First-principles data

A Ga atom (bonded to 4 O at 1.81 to 1.88 Å) in amorphous InGaZnO4 of low density (4.75 g/cm³) (defect-free, quenched sample 3) was studied in LAK on r2SCAN geometries (remark: such values missed their lab check; a learned potential made the glass; the sign means little, as η is near 1), where its quadrupole coupling C_Q of ⁷¹Ga equals -8.9 MHz.